Calculated properties

r2SCAN meta-GGA gives a neutral C interstitial in ZrAgCu [P-6m2] (36-atom cell, from the pure elements) an energy of formation of 1.1 eV.

r2SCAN meta-GGA gives a neutral Co vacancy in CoCuAl6 [Pmmm] (32-atom cell, from the pure elements) an energy of formation of 1.3 eV.

r²SCAN+SOC gives the neutral Ge_Ir defect (site 3 of 3) in Ge1 Ir4 Sb3 Sr2 [P-4m2, No. 115] (30-atom cell, from the pure elements) (remark: doubtful: it includes the strain energy of another functional's geometry) an energy of formation of 1.1 eV.

DFT (PBEsol) predicts that the neutral O_i defect in diamond (C) (54-atom cell, from the pure elements) has an energy of formation of 7.8 eV.

vdW-DF3-opt2 predicts that the neutral Cu_Si defect in Cu2 Ge1 La1 Si1 [I4mm, No. 107] (25-atom cell, from the pure elements) (remark: doubtful: it includes the strain energy of another functional's geometry) has an energy of formation of 1.3 eV.

HSE06 hybrid DFT predicts that the neutral V_Si defect (site 8 of 11) in C1 Ge4 Si11 [Pm, No. 6] (32-atom cell, from the pure elements) (remark: doubtful: it includes the strain energy of another functional's geometry) has an energy of formation of 3.3 eV.

PET-OMat-S (machine-learned potential) gives the neutral V_Te defect (next to 3 Ag and 3 Sb) in Ag1 Sb1 Te2 [P-3m1, No. 164] (36-atom cell, from the pure elements) an energy of formation of -0.1 eV.

DFT-LDA gives the neutral Y_Pb defect in Ni1 Pb3 Y5 [P63/mcm, No. 193] (36-atom cell, from the pure elements) (remark: doubtful: it includes the strain energy of another functional's geometry) an energy of formation of 2.3 eV.

SevenNet-0 (machine-learned potential) predicts that the neutral Vac_S defect (site 2 of 3) in a sheet of ordered VSnS1.5Se2.5 (36-atom cell, from the pure elements) has an energy of formation of 1.1 eV.

PET-OMat-S (machine-learned potential) gives the neutral Fe_Mg defect in Fe2 Mg1 [P63/mmc, No. 194] (36-atom cell, Mg-rich) an energy of formation of 0.3 eV.

r2SCAN meta-GGA predicts that a neutral Y interstitial in YRhPt2 [P4/mmm] (32-atom cell, from the pure elements) (remark: doubtful: the cell, or its vacuum, may be too small for this result) has an energy of formation of 2.0 eV.

HSE06 hybrid DFT gives a neutral Ag vacancy in Li2CaAg2As2 [R-3m] (28-atom cell, from the pure elements) (remark: doubtful: it includes the strain energy of another functional's geometry) an energy of formation of 0.5 eV.

HSE06 hybrid DFT gives the neutral Pt_Si defect in Ba2 Pt1 Si1 [R3m, No. 160] (28-atom cell, from the pure elements) (remark: doubtful: it includes the strain energy of another functional's geometry) an energy of formation of 0.0 eV.

r²SCAN+rVV10 predicts that a neutral Ag-on-Cr antisite in Rb2AgCrCl6 [Fm-3m] (40-atom cell, from the pure elements) (remark: doubtful) has an energy of formation of 4.0 eV.

r2SCAN meta-GGA predicts that a neutral H vacancy in Li4RuH6 [R-3c] (44-atom cell, from the pure elements) has an energy of formation of 1.7 eV.

SevenNet-0 (machine-learned potential) gives a neutral Pd vacancy (site 4 of 5) in CrPd14Ag [P4/mmm] (32-atom cell, from the pure elements) an energy of formation of 1.1 eV.

r2SCAN meta-GGA gives the neutral V_Rh defect in Rh1 Si2 Ti2 [P4/mbm, No. 127] (30-atom cell, from the pure elements) an energy of formation of 3.8 eV.

AM05 gives the neutral V_Sn defect (site 1 of 3) in Au3 Ba2 Ge1 Sn4 [P-4m2, No. 115] (30-atom cell, from the pure elements) (remark: doubtful: it includes the strain energy of another functional's geometry) an energy of formation of 1.4 eV.

GAM gives the neutral Y_i defect in P1 Te1 Y2 [R-3m, No. 166] (28-atom cell, from the pure elements) (remark: doubtful: it includes the strain energy of another functional's geometry) an energy of formation of 5.0 eV.

SevenNet-l3i5 (machine-learned potential) gives the neutral V_In defect in ordered Zr3In0.5Al0.5 [Pm-3, No. 200] (32-atom cell, from the pure elements) an energy of formation of 2.5 eV.

DFT (PBEsol) gives a neutral As vacancy (site 3 of 4) in Al8P3As4Sb [Pm] (64-atom cell, from the pure elements) an energy of formation of 3.6 eV.

DFT (PBEsol) predicts that the neutral V_P defect (site 2 of 2) in ordered InP0.75Sb0.25 [Pmm2, No. 25] (32-atom cell, from the pure elements) has an energy of formation of 2.3 eV.

DFT-LDA predicts that the neutral V_Hf defect in Hf1 In1 Rh1 Ru1 [F-43m, No. 216] (32-atom cell, from the pure elements) (remark: doubtful: it includes the strain energy of another functional's geometry) has an energy of formation of 5.4 eV.

DFT (PBEsol) gives the neutral I_i defect in Al1 I1 O6 Ra1 [P312, No. 149] (27-atom cell, from the pure elements) (remark: doubtful: the cell's symmetry or starting geometry may have kept it from a lower structure) an energy of formation of 3.5 eV.

vdW-DF2 gives the neutral Ga_Cr defect in Cr3 Ga1 Se8 Zn2 [R-3m, No. 166] (28-atom cell, from the pure elements) (remark: not the ground state; doubtful: it includes the strain energy of another functional's geometry) an energy of formation of 0.8 eV.

LAK gives the neutral Ar_i defect in Sn1 Te8 Zr3 [P63mc, No. 186] (24-atom cell, from the pure elements) (remark: doubtful: it includes the strain energy of another functional's geometry) an energy of formation of 2.0 eV.

DFT-LDA predicts that a neutral Sb vacancy (site 1 of 3) in In2GaAl3Sb6 [P1] (36-atom cell, from the pure elements) (remark: doubtful: it includes the strain energy of another functional's geometry) has an energy of formation of 3.1 eV.

r2SCAN meta-GGA predicts that the neutral V_La defect (8-fold site) in ordered Mg0.75Zn0.25La [P4/mmm, No. 123] (32-atom cell, from the pure elements) has an energy of formation of 1.8 eV.

r2SCAN meta-GGA predicts that the neutral La_In defect in Ca1 In1 La2 [P4/mmm, No. 123] (32-atom cell, from the pure elements) has an energy of formation of 2.5 eV.

TM gives a neutral Sc-on-Mn antisite in Sc2MnS4 [Fd-3m] (28-atom cell, from the pure elements) (remark: not the ground state; doubtful: it includes the strain energy of another functional's geometry) an energy of formation of -2.0 eV.

r²SCAN+D3(BJ)-ATM+SOC gives the neutral Bi_i defect in Bi1 Ca1 [P4/mmm, No. 123] (32-atom cell, Bi-rich) (remark: doubtful: it includes the strain energy of another functional's geometry) an energy of formation of 1.5 eV.

r2SCAN meta-GGA predicts that the neutral Cu_i defect in As3 Rb2 [Fmmm, No. 69] (30-atom cell, Rb-rich) has an energy of formation of 1.5 eV.